crystal & space group & system & functional & remark & result \\
\hline
cubic intermetallic V₆IrGa & Pm-3, No. 200 & - & MVS & - & average DOS within approximately ±0.4 eV of the Fermi level 0.888 states/eV per atom \\
monoclinic BaIn₂O₄ (barium indium oxide) & P2₁/m, No. 11 & - & DSH & - & median optical excitation energy 11.18 eV \\
tetragonal Ta₄N₅ (tantalum nitride) & I4/m, No. 87 & (100) surface, 3.4 Å thin film & PBEsol & - & E_vac − EF 3.11 eV \\
tetragonal YSi₃ (yttrium silicide) & I4/mmm, No. 139 & W(Y) (17-fold site), 1 out of 8 & r2SCAN+SOC & - & average DOS within approximately ±0.4 eV of the Fermi level 0.364 states/eV per atom \\
monoclinic NbTi₃Ge₅Si₃ & P2, No. 3 & neutral V(Ge) (next to 5 Ge, 2 Nb and 3 Ti), 36-atom supercell & r2SCAN & - & average nearest-neighbor outward relaxation at the defect site -0.060 angstrom; displacement d_max of the most displaced host atom 0.200 angstrom \\
IrPt2S6 & C2/m & neutral S vacancy (next to 3 Pt), 27-atom cell & v2-sregTM & - & average DOS within approximately ±0.4 eV of the Fermi level 0.408 states/eV per atom \\
tetragonal intermetallic Mn₄FePtNi₄(110) slab & P4mm, No. 99 & 6.1 Å thin film & PBEsol & - & average DOS within approximately ±0.2 eV of the Fermi level 0.978 states/eV per atom; spin polarisation of the electronic states near the Fermi level -18.83 %; maximum spin magnetic moment on a single atom 3.690 μB \\
gamma-TiCu & P4/nmm & - & LDA & - & average DOS within approximately ±0.4 eV of the Fermi level 0.619 states/eV per atom \\
MgZn3Se3Te & P3m1 & Bi substituting for Te, 1 in 4 & PBEsol & - & ΔE_sub 1.74 eV \\
tetragonal W₃B₂ (tungsten boride) & P4/mbm, No. 127 & neutral V(W) (6-fold site), 30-atom supercell & rev-vdW-DF2 & - & average DOS within approximately ±0.4 eV of the Fermi level 0.423 states/eV per atom \\
SrNbO3 & R-3c & - & BEEF-vdW & - & average DOS within approximately ±0.2 eV of the Fermi level 0.281 states/eV per atom \\
NaLiTe & Pnma & (100) surface, 11.4 Å film & HSE06 & - & calculated direct band gap 2.450 eV \\
orthorhombic intermetallic NbPt₂(100) slab & Immm, No. 71 & 7.0 Å thin film & HSE06 & doubtful: it includes the strain energy of another functional's geometry & surface energy 2.50 J/m2 \\
dreyerite (VBiO₄) & - & P(V), P doping level: 25% & HSE06 & - & a-axis lattice constant 7.277 angstrom; c 6.343 angstrom; average distance from the impurity site to the 4 nearest atoms 1.548 angstrom; ΔV/V (per-atom volumes) -1.938 % \\
half-Heusler RuVSb(110) slab & - & 6.3 Å thin film & HISS & - & calculated bandgap energy 0.48 eV \\
monoclinic ZnTiNb₂O₈ (zinc titanium niobium oxide) & P2, No. 3 & neutral Tiᵢ, 24-atom supercell & r2SCAN+rVV10 & - & net spin magnetization integrated over the cell 2.056 μB; maximum spin magnetic moment on a single atom 0.651 μB \\